Calculated properties

According to optB88-vdW//rev-vdW-DF2, the surface reaction CH3I_ads → CH3_ads + I_ads on single-crystal Rh(111) (remark: not checked against measurements) has a reaction energy (each species adsorbed separately) of -1.28 eV. According to optB88-vdW//rev-vdW-DF2, decomposition of adsorbed MoO(OH)F2 to adsorbed MoOF2 and adsorbed OH on the Mo(110) surface (remark: this method puts whole depositions too far uphill) has a reaction energy (each species adsorbed separately) of -0.25 eV. At the optB88-vdW//rev-vdW-DF2 level, the reaction CH2C(C)CH2* → CH2CC* + CH2* on Ru(10-11) (remark: not checked against measurements) shows a reaction energy (each species adsorbed separately) of 0.02 eV. According to rev-vdW-DF2//r2SCAN+rVV10, the reaction [C4H9S]* + HfCl4 → Cl* + [C4H9S]HfCl3 at a full inhibitor layer of butanethiol (bound by BuSH → C4H9S* + ½ H2; 5.6 per nm²) on pristine TiN(100) (slab cell with a surface area of 1.78 nm²) (remark: not checked against measurements; other bonds change too; the reference layer relaxed to a lower form) has a reaction energy (from the separated reactants to the separated products) of 1.95 eV. At the r2SCAN+rVV10//rev-vdW-DF2 level, the surface reaction SiH2N(CH3)2_ads → N(CH3)2_ads + SiH2_ads on C54 TiSi2(111), Si termination (remark: not checked against measurements) shows a reaction energy (each species adsorbed separately) of 0.22 eV. According to r2SCAN+rVV10, the reaction Si-N + H2 → Si-H + H-N of one molecule with one Si-N bond in SiOCN (amorphous, 11 at% H, model formula Si40O40N18C10H14) (one typical site, d(Si–N) = 1.77 Å, ∠Si–N–Si = 107° and 122° to this bond, attacked Si coordination 1 O + 2 N + 1 C, leaving N coordination 3 Si) (remark: this method missed its lab check on reaction energies; the glass is a bond-switching model; the attacked bond doesn't fully break) has a reaction energy (from the free gas and the empty glass, negative if favourable) of 1.44 eV. At the r2SCAN on r2SCAN+rVV10 geometries level, the reaction Si-O + NH3 → Si-NH2 + H-O of one molecule with one Si-O bond in porous organosilicate glass (SiCOH) with a CH3:Si ratio of 2:3 (Si27C18O45H54 model) (lowest value found among bonds of this type) (remark: the same calculation in r2SCAN+rVV10 missed its lab check on reaction energies; the glass is a bond-switching model) shows a reaction energy (from the free gas and the empty glass, negative if favourable) of 0.21 eV. At the RPBE//rev-vdW-DF2 level, the decomposition of the NH adsorbate to H and N adatoms on cobalt (0001) (remark: not checked against measurements) shows a reaction energy (each species adsorbed separately) of 0.20 eV. At the r2SCAN on r2SCAN+rVV10 geometries level, the reaction Al-O + H2O → Al-OH + H-O of one molecule with one Al-O bond in amorphous Al2SiO5 network (one bond selected for low TS and product energies, r = 1.7 Å, CN(attacked Al) = 4 O, CN(leaving O) = 2 Al, angle at the leaving atom 126°) (remark: the same calculation in r2SCAN+rVV10 missed its lab check on reaction energies; a learned potential made the glass; other bonds change too; the search is unsure in glasses with a metal; the attacked bond doesn't fully break) shows a reaction energy (from the free gas and the empty glass, negative if favourable) of -1.63 eV. At the RPBE//r2SCAN+rVV10 level, the etch step *ReF5 + *F → ReF6(g) (the Re is an adatom, and takes F from the terrace) on Re(0001) with 8.6 F/nm² on the terrace (A = 1.05 nm² per surface cell) (remark: not checked against measurements) shows a reaction energy (to the adsorbed products, before desorption) of 1.36 eV and a reaction energy (to the adsorbed product in its lowest form found) of 1.47 eV. According to HSE06-D3(BJ)//r2SCAN+rVV10, the reaction N-H* + Hf(MeCp)2Me2 → N-Hf(MeCp)2Me* + CH4 (with that N pulled off the surface in the product's settled form, so that the unit has no bond to the surface; Hf(MeCp)2Me2 = dimethylbis(methylcyclopentadienyl)hafnium) on AlN(0001) with θ(NH2) = 0.75 and θ(NH3) = 0.25 per top-layer Al atom (slab cell with a surface area of 1.00 nm²) (remark: not checked against measurements; a product has no bond to the surface, and might desorb; the polar slab has an unscreened field) has a reaction energy (from the separated reactants to the adsorbed products) of -0.25 eV, a reaction energy (from the separated reactants to the separated products) of -0.02 eV, a reaction energy (from the separated reactants to the separated products, with the surface annealed) of -0.04 eV and a desorption energy of the gaseous product of 0.24 eV. According to PBE0-D3(BJ) on r2SCAN+rVV10 geometries, the reaction Si-N + H2 → Si-H + H-N of one molecule with one Si-N bond in hydrogenated amorphous silicon carbonitride (a-SiCN:H, 39 at.% H, Si36N22C28H54 cell) (single site selected for low ETS, d(Si–N) = 1.79 Å, attacked Si bonded to 1 N + 3 C, leaving N to 3 Si, ∠Si–N–Si = 106° and 115° from this bond) (remark: the same calculation in r2SCAN+rVV10 missed its lab check on reaction energies; the glass is a bond-switching model) has a reaction energy (from the free gas and the empty glass, negative if favourable) of 0.12 eV. According to r2SCAN+rVV10//rev-vdW-DF2, N2H4* dissociation to NH2NH* + H* on F/Ir(111) with 7.8 F atoms/nm² (lateral cell area: 1.03 nm²) (remark: not checked against measurements) has a reaction energy (each species adsorbed separately) of 0.62 eV. According to RPBE//r2SCAN+rVV10, the reaction BCl3(g) → BCl2* + Cl* (dissociative adsorption; the two halves go to neighbouring atoms of two dimers in one row) at whichever two nearby dimer atoms give the lowest path (bare Si and bare Si) on clean Si(001)-2×1 (2.36 nm² cell) (remark: not checked against measurements; a state with two lone dangling bonds may have a lower, spin-polarized form) has a reaction energy (from the separated reactants to the product) of -1.21 eV. According to r2SCAN+rVV10//rev-vdW-DF2, the reaction CO* → C* + O* on Mo/Si-terminated tetragonal MoSi2(110) (remark: not checked against measurements) has a reaction energy (each species adsorbed separately) of -0.55 eV. At the HSE06-D3(BJ)//r2SCAN+rVV10 level, the reaction Cl* + H* → HCl(g) (recombinative desorption) at the two atoms of one dimer (Ge-Cl and Sn-H) on otherwise H-covered Ge(001)-2×1 (2.56 nm² cell) (remark: not checked against measurements) shows a reaction energy (to the separated products) of 1.71 eV, a reaction energy (to the adsorbed products, before desorption) of 1.39 eV and a desorption energy of the gaseous product of 0.32 eV. According to r2SCAN+rVV10, the reaction O-H* + SiMe2(nBu)(NMe2) → O-SiMe2(nBu)* + HNMe2 (SiMe2(nBu)(NMe2) = butyl(dimethylamino)dimethylsilane) on amorphous SiO2 surface with an OH density of 4.1 nm⁻² (slab cell with a surface area of 1.45 nm²) (remark: not checked against measurements; one patch of a glass that a learned potential made; the slab has a lower form) has a reaction energy (from the separated reactants to the separated products) of -1.20 eV. According to rev-vdW-DF2//r2SCAN+rVV10, the etch step *WO2Cl + *Cl → WO2Cl2(g) (the W is an adatom, and takes Cl from the terrace) on W(110) with 3.5 Cl per nm² on its terrace (1.13 nm² cell) (remark: not checked against measurements) has a reaction energy (to the separated products) of 4.69 eV, a reaction energy (to the adsorbed products, before desorption) of 0.35 eV and a desorption energy of the gaseous product of 4.34 eV. At the RPBE//r2SCAN+rVV10 level, the reaction Sb (adatom) + Si (top layer) → Sb (top layer) + Si (adatom) (an adatom's exchange into the top layer) on clean Si(001)-2×1 (2.36 nm² cell) (remark: not checked against measurements; a bare dimer is flat rather than buckled in some state; other bonds change too) shows a reaction energy of 0.27 eV. According to rev-vdW-DF2//r2SCAN+rVV10, the reaction MoOCl4 → MoOCl3* + Cl* on bare Pt(111) slab (slab cell with a surface area of 1.07 nm²) (remark: not checked against measurements; its electronic state is in doubt) has a reaction energy (from the separated reactants to the adsorbed products) of -2.10 eV. At the RPBE//r2SCAN+rVV10 level, the reaction O-H* + ZrCl4 → O-ZrCl3* + HCl (first ligand exchange) on hydroxylated β-Ga2O3(010) with a terminal-OH coverage of 5.8 per nm² and a bridging-OH coverage of 5.8 per nm² (lateral cell area of 1.37 nm²) (remark: not checked against measurements; other bonds change too) shows a reaction energy (from the separated reactants to the separated products) of -0.07 eV, a reaction energy (from the separated reactants to the adsorbed products, before desorption) of 0.02 eV and a desorption energy of the gaseous product of -0.08 eV. At the optB88-vdW//rev-vdW-DF2 level, the Al(CH3)F2* fragmentation step giving AlF2* + CH3* on an IrAl(110) slab with an Al/Ir mixed termination (remark: this method puts whole depositions too far uphill) shows a reaction energy (each species adsorbed separately) of 0.03 eV. According to rev-vdW-DF2, H loss from adsorbed CHC to give C2* and H* on β-Mo2N(001) with Mo/N termination (remark: not checked against measurements) has a reaction energy (each species adsorbed separately) of 0.12 eV. According to optB88-vdW//rev-vdW-DF2, the elementary step Ti(C2H5)I3* + * → TiI3* + C2H5* on Al-terminated Al3Ti(110) (remark: this method puts whole depositions too far uphill) has a reaction energy (each species adsorbed separately) of 0.04 eV.